Simulation summary

Zr3Nb3C2N4 in P4mm, Ta substituting for Nb (site 1 of 3), 1 in 12 / DFT-HSE06 (remark: doubtful: it includes the strain energy of another functional's geometry) / substitutional energy 0.1 eV
In2Al4As3Sb3 in #156, substitutional Sn on the Sb site (SnSb) (site 3 of 3), site fraction 1/12 / MACE-MPA-0+D3(BJ) (machine-learned potential) / substitutional energy 0.5 eV
L12 NbRu3, substitutional Sc on the Nb site (ScNb), site fraction 1/8 / DFT (LDA) (remark: doubtful: it includes the strain energy of another functional's geometry) / substitutional energy 0.3 eV
NbS in P3m1, In substituting for Nb, 1 in 18 / r2SCAN+SOC (remark: doubtful: it includes the strain energy of another functional's geometry) / substitutional energy 3.1 eV
FeRh4 in #139, substitutional Ni on the Fe site (NiFe), site fraction 1/5 / DFT-PBEsol (remark: not the ground state) / substitutional energy 0.0 eV
Ni2Ge in #194, substitutional Au on the Ni site (AuNi) (14-fold site), site fraction 1/24 / DFT-HSE06 / substitutional energy 1.0 eV
CsCdZn3As3 in #25, substitutional Ga on the Zn site (GaZn) (site 2 of 3), site fraction 1/12 / PET-OMat-S+D3(BJ) (machine-learned potential) / substitutional energy 0.2 eV
CuHfNS in #166, substitutional I on the S site (IS), site fraction 1/8 / optB86b-vdW (remark: doubtful: it includes the strain energy of another functional's geometry) / substitutional energy 1.9 eV
monazite-type LaAsO4 in P21/c, Si substituting for As, 1 in 4 / BEEF-vdW (remark: doubtful: it includes the strain energy of another functional's geometry) / substitutional energy -2.5 eV
Ca3Ta3WN8 in R-3m, C substituting for N (6-fold site), 1 in 16 / DFT-PBEsol / substitutional energy 2.3 eV
argutite (GeO2), substitutional Nb on the Ge site (NbGe), site fraction 1/8 / DFT-HSE06 (remark: doubtful: it includes the strain energy of another functional's geometry) / substitutional energy -2.2 eV
FeB-type TiSi in #62, substitutional Cd on the Si site (CdSi), site fraction 1/16 / vdW-DF (remark: doubtful: it includes the strain energy of another functional's geometry) / substitutional energy 2.2 eV
NbSeO5 in #1, substitutional Sc on the Nb site (ScNb) (6-fold site), site fraction 1/4 / OFR2 (remark: doubtful: it includes the strain energy of another functional's geometry) / substitutional energy 0.4 eV
Ti5VC3N3 in #6, substitutional Cl on the N site (Cl_N) (next to 5 Ti and 1 V), site fraction 1/6 / DFT-PBEsol / substitutional energy 3.0 eV
RbKAgP in #38, substitutional Sr on the Rb site (SrRb), site fraction 1/8 / PET-MAD-S 1.6 (machine-learned potential) / substitutional energy -0.7 eV
LaNi2O4 in #15, substitutional Sr on the La site (SrLa), site fraction 1/4 / DFT-r2SCAN (remark: doubtful) / substitutional energy 2.6 eV
Sn4Ge2S3Te3 in #6, substitutional Bi on the Te site (BiTe) (next to 6 Sn), site fraction 1/6 / DFT-r2SCAN / substitutional energy 1.0 eV
ZrNb3C2N2 in #123, substitutional Ti on the Zr site (TiZr), site fraction 1/4 / SevenNet-0 (machine-learned potential) / substitutional energy 0.2 eV
V2GaC MAX phase, substitutional Fe on the vanadium site (Fe_V), site fraction 1/16 / r2SCAN+rVV10 / substitutional energy 1.7 eV
Be2Ge2P3As in #5, substitutional Ga on the Be site (GaBe), site fraction 1/8 / rSCAN (remark: doubtful: it includes the strain energy of another functional's geometry) / substitutional energy 1.1 eV
In3PAsSb in #6, substitutional Si on the As site (SiAs) (site 1 of 2), site fraction 1/4 / DFT (LDA) (remark: doubtful: it includes the strain energy of another functional's geometry) / substitutional energy 1.2 eV
Ga4GeSb2Te in #121, substitutional Sn on the Sb site (SnSb), site fraction 1/10 / DFT (LDA) (remark: doubtful: it includes the strain energy of another functional's geometry) / substitutional energy 0.6 eV
stannite Cu2ZnGeSe4, substitutional Ga on the Zn site (GaZn), site fraction 1/4 / DFT-HSE06 (remark: doubtful: it includes the strain energy of another functional's geometry) / substitutional energy 1.0 eV
SrZn2Al6 in #123, substitutional Ba on the Sr site (BaSr), site fraction 1/4 / optB88-vdW (remark: doubtful: it includes the strain energy of another functional's geometry) / substitutional energy 0.3 eV
BiB2O4F in #145, substitutional In on the B site (InB) (next to 1 F and 3 O), site fraction 1/6 / DFT-r2SCAN / substitutional energy 3.5 eV
Mg3Zr2Ga3 in #47, substitutional Li on the Mg site (LiMg) (site 1 of 3), site fraction 1/12 / MACE-MPA-0 (machine-learned potential) / substitutional energy 0.1 eV
tetragonal SrTiO3 in I4/mcm, Ba substituting for Ti, 1 in 8 / MACE-MPA-0 (machine-learned potential) / substitutional energy 9.3 eV
HfPdSi in #62, substitutional Sc on the Hf site (ScHf), site fraction 1/8 / DFT-PBEsol / substitutional energy 0.0 eV
Ba2Zn3In2 in #12, substitutional Ga on the Zn site (GaZn) (4-fold site), site fraction 1/12 / optB88-vdW (remark: doubtful: it includes the strain energy of another functional's geometry) / substitutional energy -0.6 eV
Sc3FeSi3 in C2/m, Ni substituting for Fe, 1 in 6 / DFT-PBEsol / substitutional energy -0.4 eV
BiSb5S2Te7 in #1, substitutional Sn on the Sb site (SnSb) (site 2 of 5), site fraction 1/10 / r2SCAN+D3(BJ) / substitutional energy -0.2 eV
V2NiSi2 in #12, substitutional Fe on the Ni site (Fe_Ni), site fraction 1/6 / DFT (LDA) (remark: doubtful: it includes the strain energy of another functional's geometry) / substitutional energy 0.6 eV